Formula; Symmetry; Theory; Result
Sr3Ag3In8; Immm; DFT-r2SCAN; "unscreened Drude plasma energy 3.82 eV; minimum unscreened plasma energy over polarizations 3.34 eV; energy of the lowest plasmon mode 10.71 eV; negative of the ratio of the real to the imaginary part of the permittivity at 633 nm 0.18; solar-weighted absorptance of an optically thick sample 37 %; luminous transmittance of a 10 nm thick film 19 %"
Cs6OCl4; R-3c; r2SCAN+rVV10; "hole effective mass m_h* in the (001) plane 28 mₑ; hole effective mass along the c axis 24 mₑ"